Formula & Space group & Theory & Result \\
\hline
Cr$_{2}$F$_{7}$ & Imma & r2SCAN+U & stiffness coefficient c$_{44}$ 27.6 GPa; stiffness coefficient c$_{55}$ 25.1 GPa; stiffness coefficient c$_{66}$ 46.3 GPa \\
Y4SbAs2Te & P2/m & r2SCAN+rVV10 & stiffness coefficient c$_{11}$ 138 GPa; stiffness coefficient c$_{12}$ 36.5 GPa; stiffness coefficient c$_{13}$ 51.6 GPa; stiffness coefficient c$_{22}$ 138 GPa; stiffness coefficient c$_{23}$ 52.2 GPa; stiffness coefficient c$_{33}$ 124 GPa \\
Hf$_{3}$MnSe$_{6}$ & R$\bar{3}$ & DFT-r2SCAN & stiffness coefficient c$_{15}$ 6.1 GPa \\
Tl$_{6}$SCl$_{4}$ & P4/mnc & r2SCAN+rVV10 & stiffness coefficient c$_{11}$ 31.8 GPa; stiffness coefficient c$_{12}$ 17.7 GPa; stiffness coefficient c$_{13}$ 14.8 GPa; stiffness coefficient c$_{33}$ 50.5 GPa; stiffness coefficient c$_{44}$ 8.8 GPa; stiffness coefficient c$_{66}$ 14.5 GPa \\
NbNiLaBaO$_{6}$ & P1 & r2SCAN+U & stiffness coefficient c$_{24}$ -5.5 GPa; stiffness coefficient c$_{25}$ 1.6 GPa; stiffness coefficient c$_{26}$ 5.1 GPa; stiffness coefficient c$_{34}$ -9.1 GPa; stiffness coefficient c$_{35}$ 1.5 GPa; stiffness coefficient c$_{36}$ -4.0 GPa \\
Ga$_{3}$Zr$_{4}$Ge & Pmm2 & DFT-r2SCAN & stiffness coefficient c$_{44}$ 72.0 GPa; stiffness coefficient c$_{55}$ 60.3 GPa; stiffness coefficient c$_{66}$ 138 GPa \\
Ca2AgZn2P3 & P63/mmc & DFT-r2SCAN & stiffness coefficient c$_{11}$ 150 GPa; stiffness coefficient c$_{12}$ 55.8 GPa; stiffness coefficient c$_{13}$ 33.5 GPa; stiffness coefficient c$_{33}$ 111 GPa; stiffness coefficient c$_{44}$ 36.9 GPa \\
BaCa2LaCo & P4/mmm & DFT-r2SCAN & stiffness coefficient c$_{11}$ 46.8 GPa; stiffness coefficient c$_{12}$ 1.7 GPa; stiffness coefficient c$_{13}$ 14.1 GPa; stiffness coefficient c$_{33}$ 49.6 GPa; stiffness coefficient c$_{44}$ 18.7 GPa; stiffness coefficient c$_{66}$ 9.6 GPa \\
Ni$_{3}$Co$_{3}$Ta$_{2}$ & Pmmm & DFT-r2SCAN & stiffness coefficient c$_{11}$ 375 GPa; stiffness coefficient c$_{12}$ 187 GPa; stiffness coefficient c$_{13}$ 193 GPa; stiffness coefficient c$_{22}$ 373 GPa; stiffness coefficient c$_{23}$ 192 GPa; stiffness coefficient c$_{33}$ 365 GPa \\
AuAgSr$_{2}$O$_{4}$ & C2/m & DFT-r2SCAN & stiffness coefficient c$_{11}$ 141 GPa; stiffness coefficient c$_{12}$ 84.7 GPa; stiffness coefficient c$_{13}$ 73.0 GPa; stiffness coefficient c$_{22}$ 169 GPa; stiffness coefficient c$_{23}$ 48.8 GPa; stiffness coefficient c$_{33}$ 125 GPa \\
SnZnP$_{2}$ & P$\bar{4}$m2 & DFT-r2SCAN & stiffness coefficient c$_{11}$ 143 GPa; stiffness coefficient c$_{12}$ 27.0 GPa; stiffness coefficient c$_{13}$ 54.6 GPa; stiffness coefficient c$_{33}$ 112 GPa; stiffness coefficient c$_{44}$ 56.8 GPa; stiffness coefficient c$_{66}$ 29.7 GPa \\
SnNiYb & Pnma & DFT-r2SCAN & stiffness coefficient c$_{44}$ 37.6 GPa; stiffness coefficient c$_{55}$ 26.8 GPa; stiffness coefficient c$_{66}$ 39.0 GPa \\